crystal; symmetry; system; method; result
Fe2Mo3O8; P63mc; -; r²SCAN+U; energy of formation -1.78 eV/atom
CsAg3Te2; P-3m1; -; DFT-r2SCAN; "density 6.60 g/cm³; cohesive energy 2.75 eV/atom"
CaMnO2; R-3m; -; DFT-r2SCAN; "density 4.33 g/cm³; energy above competing phases 46 meV/atom; cohesive energy 5.26 eV/atom"
tin (Sn); P43212; -; the learned potential PET-MAD, at its own relaxed structure and not DFT's; "volume, as a learned potential alone relaxes it 31.03 Å³ per atom; formation energy, as a learned potential alone relaxes it 0.107 eV per atom; energy above rivals, as a learned potential alone relaxes it 107 meV per atom"
potassium aluminium tungstate (KAlW2O8); P-3m1; -; DFT-PBE; energy of formation -2.39 eV/atom
Sr2La2O5; Cmcm; -; DFT-r2SCAN; volume 17.5 Å³/atom
TmAu3; Pmmn; -; DFT-r2SCAN; density of Tm d states at the Fermi level 0.56 per eV per Tm atom
Cs2CeF6; P-3m1; -; DFT-PBE; "density 4.29 g/cm³; energy above competing phases -14 meV/atom; cohesive energy 4.79 eV/atom"
Ba3Mn2Ni4As6; Fmmm; -; DFT-r2SCAN; net moment 0.00 μB/atom
YCo4B4; P42/nmc; -; DFT-PBE; volume 9.7 Å³/atom
RbW3Te3; P63/m; no spin; r²SCAN+rVV10; volume 27.8 Å³/atom
Mg2Ni6B; Fm-3m; -; DFT-PBE; volume 11.6 Å³/atom
β1-divanadium hydride; -; -; DFT-PBE; volume 9.6 Å³/atom
Cs2TlScF6; Fm-3m; -; r²SCAN0; energy of formation -3.41 eV/atom
Rb2InCrF6; Fm-3m; -; r²SCAN+U; energy of formation -2.83 eV/atom
Cu2SeS3; R-3; -; r²SCAN+rVV10; net moment 0.00 μB/atom
Mg2ScAlSe5; P-3m1; -; r²SCAN+rVV10; energy of formation -1.46 eV/atom
Mn6Ge11O28; P-1; -; r²SCAN+U+rVV10; energy of formation -1.94 eV/atom
Mo3SeCl7; P3m1; -; rev-vdW-DF2; volume 22.1 Å³/atom
Ba2PCl; R-3m; -; DFT-r2SCAN; electronic permittivity by r2SCAN 5.12
Zr3Be4As; R-3m; -; r²SCAN+rVV10; volume 15.1 Å³/atom
PtSnS; Pca21; -; DFT-r2SCAN; net moment 0.00 μB/atom
Fe2CoGe; P4/nmm; -; DFT-r2SCAN; energy of formation -0.11 eV/atom
BeWN2; P63mc; -; DFT-r2SCAN; "density 10.35 g/cm³; energy above competing phases -92 meV/atom; cohesive energy 6.25 eV/atom"